Calculated properties

crystal	space group	functional	formation energy [eV atom⁻¹]
Pd2CuAl	Fm-3m	DFT-r2SCAN	-0.63
CaGa2SiO6	P2_1/c	DFT-r2SCAN	-2.67
TaW2MoTcO15	P-1	DFT-r2SCAN	-2.17
Ca12Te4O25	P1	DFT-r2SCAN	-2.53
Ir2Mo3O12	R-3c	DFT-HSE06	-1.56
Ba24Zr3RuO31S	Pmm2	DFT-r2SCAN	-2.83
ordered In0.75Al0.25As	P-43m	DFT-HSE06	-0.41
NaSrAs	P-62m	DFT-r2SCAN	-1.07